First-principles data

According to r2SCAN meta-GGA, Be diffusion via vacancies in NbC (niobium carbide) [Fm-3m, #225] (substitutional on the C site, paired with a C vacancy, chemical potentials limited by the elemental phases or spontaneous vacancy formation, competing compounds neglected) (remark: this method missed its lab check; sensitive to the numerical settings; diffusion in real samples may be far faster) has an activation energy for diffusion including vacancy formation in the niobium-rich limit of 2.44 eV and an activation energy for diffusion including vacancy formation in the carbon-rich limit of 2.50 eV.
At the optB86b-vdW on r2SCAN geometries level, Mo migration by the vacancy mechanism in V2AlC [P63/mmc] (on Al's site, paired with a vacancy of Al) (remark: the same calculation in r2SCAN missed its lab check; diffusion in real samples may be far faster) shows a Q with thermal equilibrium vacancies (relative to bulk Al) of 4.07 eV.
According to r2SCAN meta-GGA, Os diffusion via vacancies in Nb (niobium) [Im-3m, #229] (occupying the Nb lattice site, associated with a missing Nb atom) (remark: this method missed its lab check on differences between solutes) has an Ea for diffusion, equilibrium cv of 4.67 eV and an activation energy of diffusion at a fixed vacancy concentration of 1.89 eV.
According to PBEsol on r2SCAN geometries, Ni diffusion via vacancies in W (tungsten) [Pm-3n, #223] (occupying the W lattice site, associated with a missing W atom) (remark: the same calculation in r2SCAN missed its lab check on differences between solutes) has an Ea for diffusion, equilibrium cv of 6.51 eV and an activation energy of diffusion at a fixed vacancy concentration of 2.76 eV.